Calculated properties

(101) facet of SiO2 (α-cristobalite) terminated by NH2 at an areal density of 4.9 nm⁻², band of the scissor of CH2 bonded to C and N (mixed with the antisymmetric deformation of CH3 bonded to N; antisymmetric deformation of CH3 bonded to C; 2 modes per cell) at the reacting site after the step N-H* + Hf(NEtMe)4 → N-Hf(NEtMe)3* + HNEtMe, lateral cell size 1.6 nm² by PBEsol (remark: not checked against measurements; one of several forms of this termination; the product may have lower forms) => infrared intensity (per cell, field normal to the surface) 5.0 km/mol